DFT results

C1 Ge1 La1 Si1 Ta2 (space group P4mm) | PBEsol | mean density of states in a window of roughly ±0.4 eV centred on E_F 0.533 states/eV per atom | mixing energy relative to LaTa2Si2C and LaTa2Ge2C in the P4/mmm structure -2.594 meV/atom
Hf2Pt9Bi (space group P4/mmm), neutral Pt vacancy (site 1 of 4), 24-atom cell | r2SCAN | average outward displacement of the defect's nearest neighbors 0.001 Å | maximum atomic displacement in the host lattice 0.047 Å
ScMoB2 (space group Amm2) | r2SCAN | volume per atom 11.4 Å³ per atom
Rh2 Ru1 Zr3 (space group P4/mmm), neutral rhodium-on-ruthenium antisite, 24-atom simulation cell, with respect to the elemental phases | WC (remark: doubtful: it includes the strain energy of another functional's geometry) | E_f -0.19 eV
Co7 Ni2 (11-20) surface (space group P-31m), film thickness 8.5 Å | PBEsol | net spin moment 1.47 μB/atom
Mg3CuAl3Ge2 (space group P-62m) | PBEsol+D3(BJ) | formation energy from the elements -0.21 eV/atom
Al2 Ga5 Zn4 (100) surface (space group C2/m), film thickness 10.4 Å | LDA (remark: doubtful: it includes the strain energy of another functional's geometry) | surface energy per unit area 0.77 J m-2
Bi1 F1 S1 (space group P3m1) | HSE12 | calculated min. direct gap 2.416 eV
ordered LiIn2BiSe0.5S1.5 (space group C2) | PBEsol | Hill shear modulus 13.34 GPa | E_VRH 35.39 GPa | ω_max(Γ) of the simulation cell 373.4 cm⁻¹ | mixing energy relative to LiIn2BiSe2 and LiIn2BiS2 in the I-4m2 structure 0.295 meV/atom | Poisson's ratio (Voigt–Reuss–Hill average) 0.327 | polycrystalline longitudinal sound velocity 3.099 km/s
Cu1 In1 Y4 (010) surface (space group P2_1/m), film thickness 3.5 Å | r2SCAN+SOC | IP 2.78 eV
Co1 Cr5 (100) surface (space group Cmmm), film thickness 7.9 Å | r2SCAN (remark: doubtful) | net spin moment 0.58 μB/atom
Hf2ZnIn (space group P4/mmm) | HSE06 | calculated energy band gap 0.00 eV